DFT results

transition-state theory on rev-vdW-DF2//r2SCAN+rVV10 gives the reaction O-AlMe2* + N2O → O-AlMe(OMe)* + N2 (oxidant's insertion; following O-H* + AlMe3 → O-AlMe2* + CH4; the grafted Al is bonded to one O and one OH of the surface) on alpha-cristobalite SiO₂ (101) surface, single silanol coverage 4.9 /nm² (1.63 nm² slab cell) (remark: not checked against measurements) a log10 of the rate of crossing the barrier in s⁻¹ (from the gas at 1 Torr, per free site, 100 °C) of -14.1, a log10 of the rate of crossing the barrier in s⁻¹ (from the gas at 1 Torr, per free site, 200 °C) of -10.4, a log10 of the rate of crossing the barrier in s⁻¹ (from the gas at 1 Torr, per free site, 300 °C) of -8.0, a log10 of the rate of crossing the barrier in s⁻¹ (from the gas at 1 Torr, per free site, 400 °C) of -6.2, a log10 of the rate constant of crossing the barrier in s⁻¹ (from the adsorbed state, 100 °C) of -7.0 and a log10 of the rate constant of crossing the barrier in s⁻¹ (from the adsorbed state, 200 °C) of -2.7.
transition-state theory on RPBE//r2SCAN+rVV10 predicts that the etch step (*Si)2SiCl2 + HCl(g) → (*Si)SiCl3 + *SiH (HCl breaking the Si-Si back bond; once the site has reacted with 1 HCl) on mono-H-terminated Si(100)-(2×1) (one H bonded to each dimer atom) (lateral cell area of 1.18 nm²) (remark: r2SCAN+rVV10 missed its lab check on barriers; a higher saddle may lie on the way; a lower path may exist; other bonds change too) has a log10 of the rate of crossing the barrier in s⁻¹ (from the gas at 1 Torr, per free site, 25 °C) of -34.1, a log10 of the rate of crossing the barrier in s⁻¹ (from the gas at 1 Torr, per free site, 250 °C) of -18.1 and a log10 of the rate of crossing the barrier in s⁻¹ (from the gas at 1 Torr, per free site, 600 °C) of -9.5.